compound, symmetry, case, functional, remark, result
tetragonal (P42/nmc) HfO2:Ca with Ca at a cation-site fraction of 6.25% and compensating V_O at an O-site fraction of 3.12%, -, "-2% biaxial strain relative to the polar phase's (111) plane, lowest-energy orientation for this phase, one Hf30Ca2O62 SQS cell", r2SCAN+rVV10, "this method missed its lab check; the tetragonal cell is distorted, and is tetragonal only on average", energy relative to the polar Pca21 film -38.6 meV per formula unit
cluster of 6 Zn atoms on Mo(110), -, "adsorption only, no surface reaction", RPBE, the same calculation in r2SCAN+rVV10 missed its lab check, energy of the heaped or upright form less the flat-lying form 0.80 eV
BaF2, Fm-3m, "cubic fluorite, shear plane (111), shear direction [11-2], all other σ_ij = 0", r2SCAN meta-GGA, past the first instability in r2SCAN, strain energy (at 28% shear strain) 125.1 meV/atom; strain energy (at 31.5% shear strain) 158.7 meV/atom; strain energy (at 35% shear strain) 197.7 meV/atom
a free-standing (011) film of 8 cation layers cut from polar orthorhombic (Pca21) ZrO2, -, "polar axis c, bare", r2SCAN+rVV10, not checked against measurements, energy of the crystal that it was cut from relative to the bulk monoclinic (P21/c) phase 34.8 meV per cation
H-terminated Si(100)-(2×1) (one H per dimer atom), -, "one impact of a neutral 25 eV Kr atom, perpendicular incidence, path 1.92 Å from one Si lying 1.2 Å below the top and 0.14 Å from a second Si lying 2.5 Å below the top, slab temperature 0 K, depths referenced to the highest host atom, positive downward", r2SCAN molecular dynamics, "one trajectory, not a mean", distance from the projectile to its nearest atom (at 1.3 fs) 3.13 Å; distance from the projectile to its nearest atom (at 9.8 fs) 2.88 Å; distance from the projectile to its nearest atom (at 18.4 fs) 2.80 Å; distance from the projectile to its nearest atom (at 27.1 fs) 2.91 Å; distance from the projectile to its nearest atom (at 35.9 fs) 2.51 Å; distance from the projectile to its nearest atom (at 45.4 fs) 2.23 Å
"B substituting for Si, plus added H, near the interface of the HfO2/SiO2 stack on Si0.75Ge0.25(001) strained to Si", -, "Si0.75Ge0.25 side, 0.0 Å from interface 1, i.e. the upper (001) face of Si0.75Ge0.25 meeting SiO2", HISS, one site in one model; shallow levels aren't counted, stable charge across the gap of Si0.75Ge0.25 0.00 e
Si at the coincidence interface of Ir(111) with bcc Ta(110), -, "one solute atom per 0.77 nm², matched at 6:5 surface cells, rotated by 19.5°, Ta strained by 0.8% and -1.3%", GGA-PBEsol, "the same calculation in r2SCAN missed its lab check; an idealized interface, with no sites tried inside the Ta; the conductor would break within itself first", Rice-Wang change in the work of separation per solute atom (negative if embrittling) (solute on the Ta fracture surface) 0.08 eV
alpha-Al2O3, R-3c, "interstitial Fe, neutral, 2 unpaired electrons", r2SCAN + T-matrix, not checked against measurements; leaves out scattering by the defect's spin or reorientation, "lowest resonant phonon-scattering frequency (sharp or broad, from the scattering phase shifts) 3.0 THz"